DFT results

4H-silicon carbide (space group P6₃mc, #186), ruthenium incorporated on the carbon sublattice, 4H polytype, C(k) site, charge state 0, orientation-averaged; r²SCAN + T-matrix and Boltzmann transport (remark: this method missed its lab check; rough, as it's largely extrapolated to long waves); lattice part of the thermal conductivity at room temperature with 1 × 10²¹ defects per cm³: 47.9 W/mK